First-principles data

Within r²SCAN, ordered HgSe0.6Te0.4 (No. 44) is found to have a calculated band gap of 0.00 eV.
a PdRh2Ru(110) slab (No. 123) (3.8 Å film) was studied in PBEsol, where its calculated band gap equals 0.00 eV.
Within LDA, a Ga2Mo2Ti(100) slab (No. 127) (16.7 Å film) is found to have a calculated band gap of 0.00 eV.
Within LDA, an Ir2PdSi2(100) slab (No. 127) (14.0 Å film) is found to have a calculated band gap of 0.00 eV.
A-type Ho2O3 was studied in HSE06 (remark: not the ground state), where its calculated band gap equals 5.64 eV. Experimentally, Ho2O3 (Ia-3) has a band gap of 5.3 eV.
Within r²SCAN, Al2AsIn3P4 (No. 44) is found to have a calculated band gap of 1.63 eV.
AgCd2GaSe4 (No. 121) was studied in HISS, where its calculated band gap equals 1.80 eV. Experimentally, AgCd2GaSe4 (phase not stated) has a band gap of 1.7 eV (293 K, approximate value).
Within PBEsol, Zr5Ti3Pd2Au2 (Imm2) is found to have a calculated band gap of 0.00 eV.
CuKTe (No. 194) was studied in HSE12s, where its calculated band gap equals 1.73 eV.
The (100) surface of AgCuIn2Te4 (I-42m) (15.8 Å film) was studied in LDA (remark: doubtful: the gap is so narrow that the bands may be crossed or inverted), where its calculated band gap equals 0.06 eV.
A thin (110)-oriented layer of CoLaP2Pd (about 8 Å thick ({100} on the underlying tetragonal axes), with Ru for the outermost Co) was studied in HSE06, where its calculated band gap equals 0.00 eV.
Within PBEsol, a MoNb(110) slab (No. 221) (13.6 Å film) is found to have a calculated band gap of 0.00 eV.